At the PBEsol (partly with r2SCAN force constants) + T-matrix level, La on Si's site in 3C-SiC [F-43m] (charge -1) (remark: not checked against measurements; the defect's scattering is probably a little low; a charged defect's resonance can depend on the cell's size; from a small supercell, whose images affect the defect strongly) shows a lowest resonance frequency of phonon scattering from scattering phase shifts, sharp and broad resonances alike of 3.0 THz.

At the PBEsol (partly with r2SCAN force constants) + T-matrix level, B on Ga's site in ZnInGaO4 [R3m] (ordered model, charge +2, B relaxed off the site) (remark: not checked against measurements; the defect's scattering is probably a little low; a charged defect's resonance can depend on the cell's size; the real, disordered material conducts heat much less well) shows a lowest resonance frequency of phonon scattering from scattering phase shifts, sharp and broad resonances alike of 2.4 THz.